First-principles data

Calculations on LuInO3 (space group P63cm) with r2SCAN (remark: signs depend on the cell's orientation) yield an electronic contribution to the Pockels coefficient r33 of -0.12 pm/V, an electronic contribution to the Pockels coefficient r51 of 0.17 pm/V and an electronic contribution to the Pockels coefficient r13 of 0.17 pm/V.
Calculations on MgZn₂WO₆ (space group No. 146) with r2SCAN (remark: signs depend on the cell's orientation) yield an electronic contribution to the Pockels coefficient r33 of 0.04 pm/V, an electronic contribution to the Pockels coefficient r51 of -0.29 pm/V, an electronic contribution to the Pockels coefficient r13 of -0.28 pm/V, an electronic contribution to the Pockels coefficient r41 of 0.00 pm/V, an electronic contribution to the Pockels coefficient r22 of -0.33 pm/V and an electronic contribution to the Pockels coefficient r11 of -0.37 pm/V.